| formula | space group | system | theory | remark | result | measured |
|---|---|---|---|---|---|---|
| Sr₂CPNIBr | Pm | - | GLLB-SC | - | hole mass (harmonic mean over directions) 1.664 m_e | - |
| Sn2P3O10 | Cm | - | TPSS | doubtful: the average over energy may be far from the value at the Fermi level itself, and can even change the other way | density of states within about 0.4 eV of the Fermi level 0.228 states/eV per atom | - |
| WCo2 | C2/m | at 12 GPa | rMS-RPBEl | - | density of states within about 0.2 eV of the Fermi level 0.985 states/eV per atom | - |
| Zr₃CrAl₃Si₂ | P6̄2m | - | DFT-PBEsol | - | net magnetic moment 0.10 μB/atom | - |
| C₂N₂S₄ | P2₁/c | - | rVV10 | - | lattice constant a 8.852 Å; lattice constant b 7.879 Å; lattice constant c 10.21 Å; density 1.769 g/cm³; mean distance to the nearest neighbour 1.516 Å; β of the conventional cell 108.0 ° | - |
| In3AlNAs3 | P3m1 | - | DFT (r2SCAN) | - | elastic constant C44 26.84 GPa; Poisson's ratio (Hill average) 0.309; Vickers hardness (empirical estimate) 4.683 GPa; longitudinal speed of sound in a polycrystal 4.567 km/s; transverse speed of sound in a polycrystal 2.403 km/s; elastic Debye temperature 278.9 K | - |
| Ge8H24N6NiO4 | P-1 | - | rVV10 | without LO-TO splitting | highest zone-center phonon frequency 3404 cm-1 | - |
| niobium(V) oxide | C2/m | shear strain of +1.12% between the [100] and [010] directions | DFT (r2SCAN) | - | hole mass (harmonic mean over directions) 1.208 m_e; energy relative to the unstrained cell 0.232 meV/atom; shear stress 0.417 GPa | - |
| AgNa4Cl5 | Immm | - | hybrid DFT (HSE06) | - | elastic Debye temperature 259.4 K | - |
| L12 TiAl3 | Pm-3m | - | optB88-vdW | - | bulk modulus 98 GPa | TiAl3 (tI8, I4/mmm): bulk modulus = 105.6 GPa (polycrystal, average of single-crystal constants) |
| Pb₃SnSe₃Te | Amm2 | -3% biaxial strain parallel to (001), zero out-of-plane strain | TASK | - | calculated smallest direct gap 0.394 eV | - |
| TiSHCl | R3m | - | rVV10 | - | hole mass (harmonic mean over directions) 1.237 m_e; median energy of the optical transitions 3.834 eV | - |
| HfTaS₂Se₂ | P3̄m1 | - | DFT (LDA) | - | density of states within about 0.2 eV of the Fermi level 0.393 states/eV per atom | - |
| B₅PAs₃Sb | R3m | +1% biaxial strain parallel to (101̄0) | DFT (r2SCAN) | - | calculated band gap 0.48 eV | - |
| Ba2SrFeS6 | I4/m | - | hybrid DFT (HSE06) | - | largest spin moment on one atom 2.961 μB | - |
| Ba2Au4Zn3Ga | P-4m2 | +1.5% biaxial strain in the (001) plane | DFT (r2SCAN) | - | volume 23.0 Å³/atom | - |
| IrAlO4 | I41md | +2% uniaxial strain along [110] | MACE-MPA-0 (machine-learned potential) | - | energy relative to the unstrained cell 1.320 meV/atom; uniaxial stress, positive in tension 2.158 GPa | - |
| CaPdAs | P6̄m2 | - | DFT (r2SCAN) | - | elastic Debye temperature 268.4 K | - |
| Cd₃Zn₃SeTe₅ | P2/m | P = 6 GPa | DFT (r2SCAN) | - | longest distance from Zn to its first shell of neighbours 2.938 Å; change in volume -9.066 % | - |
| C₂₄H₁₂B₂N₄S₄ | P1̄ | - | r2SCAN+D4 | - | calculated band gap 0.73 eV | - |
| ordered W₀.₇₅Mo₀.₂₅O₃ | Pmmm | +0.8% biaxial strain parallel to (010) | PET-MAD-S 1.6 (machine-learned potential) | - | energy relative to the unstrained cell 2.064 meV/atom; mean in-plane stress, positive in tension 3.042 GPa | - |
| VSn₄ | I4̄2m | - | DFT (LDA) | - | net magnetic moment 0.00 μB/atom | - |
| ordered Mg₀.₂₅Cd₀.₂₅Hg₀.₅S | Pmm2 | - | DFT-PBEsol | - | hole mass (harmonic mean over directions) 0.245 m_e; shear modulus (Hill average) 16.59 GPa; Young's modulus (Hill average) 45.56 GPa; Poisson's ratio (Hill average) 0.373; longitudinal speed of sound in a polycrystal 3.808 km/s | - |
| Y₁₂AlSn₃ | P4/mmm | shear strain of +3.38% between the [110] and [001] directions | hybrid DFT (HSE06) | - | density of states within about 0.4 eV of the Fermi level 1.052 states/eV per atom | - |